Calculated properties

compound & space group & system & theory & remark & surface formation energy [J/m²] \\
\hline
AcRuGe3(100) slab & Pm-3n, cubic & - & r²SCAN & - & 0.94 \\
Zr15MoO6N18(11-20) slab & R3, rhombohedral & - & r²SCAN & - & 1.59 \\
RbAgHfTe2S(11-1) slab & P21/m, monoclinic & - & r²SCAN & - & 0.32 \\
BaSnSeS(100) slab & P21/c, monoclinic & - & r²SCAN+rVV10 & - & 0.51 \\
PdTe3 & P-3m1 & (01-11) surface & r²SCAN+rVV10 & - & 0.49 \\
Cs8(NO2)(N3)7 & Pmm2 & (011) surface & r²SCAN & - & 0.15 \\
NaSi6N4 & Cc & (041) surface & r²SCAN & may be polar & 1.60 \\
Rh2HfSn & I4/mmm & (112) surface & r²SCAN & - & 1.42 \\